First-principles data

formula  space group  system  method  lattice constant a [Å]  lattice constant c [Å]  density [g/cm³]  mean distance to the nearest neighbour [Å]  shortest distance from Nb to its first shell of neighbours [Å]  longest distance from Nb to its first shell of neighbours [Å]
ordered KTa₀.₅Nb₀.₅O₃  P4mm, No. 99  +2% (001) biaxial strain  DFT-PBE  4.092  8.062  5.512  2.152  1.909  2.118